Q: What does r2SCAN+SOC give for the (110) facet of Mg₂PdBi in P4/mmm (9.3 Å film)?
A: The workfunction is 4.0 eV.

Task: estimate the r²SCAN result for BiNbO4 in Cmc21 (remark: doubtful).
Answer: effective mass of electrons 1.03 m_0

Q: What does SG4 give for Rh3Cu4 in I4/mmm (remark: doubtful: it includes the strain energy of another functional's geometry)?
A: The formation energy from the elements is 0.1 eV per atom.

Q: What does HSE give for the (101) facet of CaZr₄Zn₅ in P4/mmm (9.9 Å film)?
A: The workfunction is 3.6 eV.

Task: estimate the r²SCAN result for ordered In₀.₆₂₅Ga₀.₁₂₅Al₀.₂₅As in Amm2.
Answer: hole effective mass mh* harmonically averaged over directions 0.115 m_0 and mixing enthalpy with respect to I4̄2m In₃AlAs₄ and I4̄2m Ga₃AlAs₄ 11.70 meV atom⁻¹

Q: What does DFT-LDA give for Cr₃Pd in Pm3̄n?
A: The density of states N(E) averaged over approximately EF ± 0.4 eV is 1.378 states/eV per atom.

Task: estimate the HISS result for the (101̄0) facet of IrGa₂ in P6̄2m (18.4 Å film).
Answer: computed bandgap energy 0.0 eV

Q: What does r²SCAN give for Sr substituting for Mo in beta-MoGe2 in I4/mmm (1 in 9)?
A: The density of states N(E) averaged over approximately EF ± 0.4 eV is 0.268 states/eV per atom.

Q: What does MS-B86bl give for a P atom occupying a S lattice site in TiPtSTe₃ in P3m1 (1 in 4)?
A: The density of states N(E) averaged over approximately EF ± 0.4 eV is 0.408 states/eV per atom, the net spin magnetisation per cell is 0.000 μ_B and the largest local spin magnetic moment μ_spin is 0.000 μ_B.

Task: estimate the HSE result for Mn substituting for Ir (site 2 of 2) in Ru3Ir2 in P-6m2 (25% Mn).
Answer: density of states N(E) averaged over approximately EF ± 0.4 eV 0.676 states/eV per atom

Task: estimate the r²SCAN result for a neutral Ag vacancy (6-fold site) in Ag₇In₆ in R3̄m (26-atom cell, Ag-rich).
Answer: defect formation enthalpy ΔHf 0.5 eV

Q: What does mBJ give for MgAl₆HfN₈ in C2/m?
A: The computed largest gap near EF is 2.292 eV and the computed electronic gap between occupied and empty levels is 2.292 eV.

Q: What does DFT-LDA give for beta-NiMn?
A: The density of states N(E) averaged over approximately EF ± 0.4 eV is 0.913 states/eV per atom, the spin polarization P close to the Fermi level is -34.51 % and the largest local spin magnetic moment μ_spin is 3.333 μ_B.

Task: estimate the r²SCAN result for a neutral F vacancy in AcGaF₆ in R3̄m (24-atom cell).
Answer: net spin magnetisation per cell 1 μ_B and largest local spin magnetic moment μ_spin 0.172 μ_B

Task: estimate the SG4 result for the (010) facet of ordered ZnSe₀.₅Te₀.₅ in Cm (10.4 Å film).
Answer: E_vac − E_CBM 3.6 eV

Q: What does GGA-PBEsol give for a neutral Pt vacancy (site 1 of 2) in CaPt₂ in P6₃/mmc (36-atom cell)?
A: The density of states N(E) averaged over approximately EF ± 0.4 eV is 0.546 states/eV per atom.

Q: What does r2SCANh give for TiGe3O8 in P2/m?
A: The computed largest gap near EF is 2.859 eV and the computed electronic gap between occupied and empty levels is 2.859 eV.

Task: estimate the DFT-LDA result for Sc₅AgSe₈ in F4̄3m (remark: doubtful: it includes the strain energy of another functional's geometry).
Answer: formation energy from the elements -1.5 eV per atom

Task: estimate the HSE result for Ta substituting for Al in MgAl2O4 in Cmcm (1 in 12) (remark: doubtful: it includes the strain energy of another functional's geometry).
Answer: energy of substitution 4.8 eV

Q: What does r²SCAN give for the (001) facet of MoSi₂O₆ in C2/c (4.9 Å film)?
A: The valence band maximum below the vacuum level is 4.7 eV.

Task: estimate the PBEsol+SOC result for the (100) surface of HoFe2B2 in I4/mmm (3.6 Å film).
Answer: magnetic moment per atom 1.4 μ_B/atom

Task: estimate the DFT-LDA result for a neutral In vacancy in La₃InSn₃ in P1̄ (28-atom cell).
Answer: density of states N(E) averaged over approximately EF ± 0.4 eV 0.730 states/eV per atom

Q: What does GGA-PBEsol give for LaRhGe in I4₁md?
A: The density of states N(E) averaged over approximately EF ± 0.2 eV is 0.625 states/eV per atom, the Voigt–Reuss–Hill shear modulus is 17.99 GPa, the Young's modulus E in the Hill approximation is 51.07 GPa, the C11 is 140.1 GPa, the C12 is 66.06 GPa and the C13 is 100.1 GPa.

Q: What does rev-vdW-DF2 give for a neutral Si vacancy (site 2 of 7) in ordered Sn₀.₅Si₃.₅C in Cm (30-atom cell)?
A: The density of states N(E) averaged over approximately EF ± 0.4 eV is 0.109 states/eV per atom.